First-principles data

According to r²SCAN+rVV10, initially bare amorphous Al2O3, after replacing 9.9 O per nm² by S (1.11 nm² cell) (remark: a rebuilt layer, which a real surface needn't reach; one patch of a glass that a learned potential made; the slab may be too thin) has a mean Bader charge (added S bonded to 3 Al, with at least one of those over 0.6 Å above it) of -1.58 e and a mean S-Al bond length (added S bonded to 3 Al, with at least one of those over 0.6 Å above it) of 2.338 Å.
At the r²SCAN+rVV10 level, reconstructed hydroxylated tetragonal SrTiO$_3$(001) with SrO termination, μ2-OH bridging two Sr plus lattice OH, after substitution of 3.3 OH/nm² by Br (lateral cell area of 1.21 nm²) shows a mean Bader charge (added Br bonded to 2 Sr) of -0.76 e and a mean Br-Sr bond length (added Br bonded to 2 Sr) of 3.073 Å.
At the r²SCAN+rVV10 level, S adsorbed on clean Rh(111), coverage 5.4 nm⁻² (lateral cell area of 0.75 nm²) (remark: r2SCAN+rVV10's magnetism here may be an artefact) shows a mean Bader charge (added S bonded to 3 Rh, in an fcc hollow) of -0.27 e and a mean S-Rh bond length (added S bonded to 3 Rh, in an fcc hollow) of 2.249 Å.
According to r²SCAN+rVV10, O-covered InP(110) at a coverage of 2.0 O atoms/nm², starting from the clean surface (lateral cell area of 1.47 nm²) (remark: a rebuilt layer, which a real surface needn't reach) has a mean Bader charge (added O bonded to 1 In and 1 P) of -1.47 e, a mean O-In bond length (added O bonded to 1 In and 1 P) of 2.135 Å and a mean O-P bond length (added O bonded to 1 In and 1 P) of 1.527 Å.
According to r²SCAN+rVV10, partially F-substituted Ge(100)-(2×1):H (one H per dimer atom, 1.6 H nm⁻² exchanged for F) (lateral cell area of 1.28 nm²) has a mean Bader charge (added F bonded to 1 Ge) of -0.72 e and a mean F-Ge bond length (added F bonded to 1 Ge) of 1.759 Å.
According to r²SCAN+rVV10, the originally bare (010) face of alpha-MoO$_3$ after uptake of 1.5 HBr molecules per square nanometer (lateral cell area of 1.29 nm²) (remark: the slab may be too thin) has a mean Bader charge (added Br bonded to 1 H) of -0.14 e and a mean Br-H bond length (added Br bonded to 1 H) of 1.427 Å.
At the r²SCAN+rVV10 level, initially bare anatase TiO2(001), after adsorbing 5.5 HBr per nm² (1.28 nm² cell) (remark: a rebuilt layer, which a real surface needn't reach; the starting surface has a lower form) shows a mean Bader charge (added Br bonded to 1 Ti) of -0.56 e and a mean Br-Ti bond length (added Br bonded to 1 Ti) of 2.504 Å.
According to r²SCAN+rVV10, hexagonal La$_2$O$_3$(0001) with 0.8 HBr nm⁻² adsorbed on the initially clean surface (lateral cell area of 1.20 nm²) has a mean Bader charge (added Br bonded to 1 La) of -0.77 e and a mean Br-La bond length (added Br bonded to 1 La) of 3.144 Å.
At the r²SCAN+rVV10 level, initially bare bixbyite Y2O3(111), after adsorbing 0.5 HBr per nm² (1.94 nm² cell) shows a mean Bader charge (added H bonded to 1 O) of 0.58 e and a mean H-O bond length (added H bonded to 1 O) of 0.962 Å.
At the r²SCAN+rVV10 level, initially bare GaAs(110), after adsorbing 2.2 O per nm² (1.35 nm² cell) (remark: a rebuilt layer, which a real surface needn't reach) shows a mean Bader charge (added O bonded to 1 As and 1 Ga, with at least one of those over 0.6 Å above it) of -1.23 e, a mean O-Ga bond length (added O bonded to 1 As and 1 Ga, with at least one of those over 0.6 Å above it) of 1.865 Å and a mean O-As bond length (added O bonded to 1 As and 1 Ga, with at least one of those over 0.6 Å above it) of 1.710 Å.
At the r²SCAN+rVV10 level, HCl-loaded (2.0 per nm²) GaN(10$\bar{1}$0) with one NH$_2$ bound to each top Ga and one H bound to each top N (lateral cell area of 0.99 nm²) shows a mean Bader charge (added Cl held by hydrogen bonds alone) of -0.78 e.
At the r²SCAN+rVV10 level, α-quartz SiO$_2$(0001) with 9.7 F per nm², after adsorption of 1.4 HF per nm² (lateral cell area of 1.44 nm²) (remark: a rebuilt layer, which a real surface needn't reach) shows a mean Bader charge (added F bonded to 1 Si) of -0.86 e and a mean F-Si bond length (added F bonded to 1 Si) of 1.569 Å.
At the r²SCAN+rVV10 level, initially bare monoclinic WO3(001), after replacing 1.8 O per nm² by 2 Cl each (1.08 nm² cell) shows a mean Bader charge (added Cl bonded to 1 W) of -0.48 e and a mean Cl-W bond length (added Cl bonded to 1 W) of 2.312 Å.
At the r²SCAN+rVV10 level, initially bare Cu2O(111), after adsorbing 0.8 HCl per nm² (1.24 nm² cell) (remark: a rebuilt layer, which a real surface needn't reach; its electronic state is in doubt) shows a mean Bader charge (added Cl bonded to 2 Cu) of -0.53 e and a mean Cl-Cu bond length (added Cl bonded to 2 Cu) of 2.181 Å.
According to r²SCAN+rVV10, diamond(111), with one H on each top C atom, after adsorbing 6.8 HF per nm² (0.88 nm² cell) (remark: a rebuilt layer, which a real surface needn't reach) has a mean Bader charge (added F bonded to 1 H) of -0.77 e and a mean F-H bond length (added F bonded to 1 H) of 0.960 Å.
At the r²SCAN+rVV10 level, 12.8 Cl atoms nm⁻² on initially bare CoSi$_2$(111) ending in a Si-Co-Si trilayer (lateral cell area of 1.10 nm²) (remark: a rebuilt layer, which a real surface needn't reach) shows a mean Bader charge (added Cl bonded to 1 Si) of -0.75 e and a mean Cl-Si bond length (added Cl bonded to 1 Si) of 2.048 Å.